Computed values

| Compound | System | Theory | Remark | net Ni atom uptake per ALD cycle at 300 °C [atoms/nm²] |
|---|---|---|---|---|
| thermal Ni(Me-amd)2/HI/H<sub>2</sub> ALD process for Ni on Ni(111) | doses: 10 Pa for 2 s then 100 Pa for 10 s then 100 Pa for 10 s, with 5 s purges, Me-amd: N,N'-dimethylacetamidinate | a mean-field microkinetic model on rev-vdW-DF2 (worse than guessing on published processes) | this model missed its lab check; the model has no sink for the precursor's carbon, so any that stays limits growth; by-products leave only because the model's crowding weakens their binding; self-limited growth | 0.77 |